{"formula": "CuNi5(110) slab", "sg": "P4/mmm", "case": "slab thickness = 5.2 Å", "xc": "DFT-PBEsol", "average DOS within approximately ±0.2 eV of the Fermi level [states/eV per atom]": 1.675, "spin polarisation near the Fermi level [%]": -70.06, "largest atomic spin magnetic moment [μB]": 0.788}
{"formula": "NiIrSi", "sg": "F-43m", "case": "point defect Ga_Si, 1 out of 8", "xc": "DFT-PBEsol", "average DOS within approximately ±0.4 eV of the Fermi level [states/eV per atom]": 0.471}
{"formula": "AlNbTiN", "sg": "P-6m2", "case": "point defect Nb_Al[0] (next to 6 Al and 6 Nb), 32 atoms per supercell, pure elements as reference", "xc": "DFT (LDA)", "remark": "doubtful: it includes the strain energy of another functional's geometry", "formation energy E_f [eV]": 1.00}
{"formula": "Zr4CuSe4S4", "sg": "F-43m", "case": "(001) surface, 15.6 Å film", "xc": "DFT-PBEsol", "average DOS within approximately ±0.2 eV of the Fermi level [states/eV per atom]": 0.223}
{"formula": "Al4V8CN3", "sg": "P-3m1", "case": "point defect Fe_Al (site 2 of 2), 8.33% Fe doping", "xc": "DFT-r2SCAN", "remark": "doubtful", "average DOS within approximately ±0.4 eV of the Fermi level [states/eV per atom]": 0.637, "spin polarisation near the Fermi level [%]": 1.62, "total spin magnetic moment of the cell [μB]": 3.646, "largest atomic spin magnetic moment [μB]": 3.012}
{"formula": "Cu3Sr2O5", "sg": "Cmmm", "case": "point defect Ca_Sr, 1 out of 8", "xc": "DFT-PBEsol", "average DOS within approximately ±0.4 eV of the Fermi level [states/eV per atom]": 0.265}
{"formula": "InAlCdO4", "sg": "Imma", "xc": "SCAN+rVV10", "remark": "doubtful", "directional harmonic mean hole mass ⟨1/mh*⟩⁻¹ [m0]": 1.421}
{"formula": "Rb2VF2Cl4", "sg": "C2/m", "case": "(110) surface, 5.6 Å film", "xc": "HSEsol", "electron affinity χ [eV]": 4.53}
{"formula": "Zn2MgTe3(010) slab", "sg": "Cc", "case": "slab thickness = 19.8 Å", "xc": "DFT-HSE06", "surface energy γ [J/m²]": 0.31}
{"formula": "Zn3BeSe4", "sg": "R3m", "case": "point defect Sb_Se (site 4 of 4), 1 out of 16", "xc": "rMS-RPBEl", "remark": "doubtful: it includes the strain energy of another functional's geometry", "substitutional energy [eV]": 2.54}
{"formula": "ordered Ge0.25Si0.75", "sg": "Cmme", "xc": "HSE12", "calculated bandgap [eV]": 0.90}
{"formula": "Zr3Ni2Ge4", "sg": "C2/m", "case": "point defect V_Ge[0] (3-fold site), 27 atoms per supercell, pure elements as reference", "xc": "DFT-PBEsol", "formation energy E_f [eV]": 2.76}
{"formula": "ZnCu4La2Si3", "sg": "C222", "xc": "DFT-PBEsol", "average DOS within approximately ±0.4 eV of the Fermi level [states/eV per atom]": 0.428}
{"formula": "InNi4Ca2Si3", "sg": "P-4m2", "case": "point defect V_Si[0] (4-fold site), 30 atoms per supercell, pure elements as reference", "xc": "DFT-r2SCAN", "formation energy E_f [eV]": 1.43}
{"formula": "Mg8Bi", "sg": "I4/mmm", "case": "(001) surface, 8.9 Å film", "xc": "optB86b-vdW", "remark": "doubtful: it includes the strain energy of another functional's geometry", "surface energy γ [J/m²]": 0.75}
{"formula": "GaZnNi2Sc4(10-10) slab", "sg": "R-3m", "case": "slab thickness = 6.6 Å", "xc": "HSEsol", "remark": "doubtful: it includes the strain energy of another functional's geometry", "surface energy γ [J/m²]": 1.60}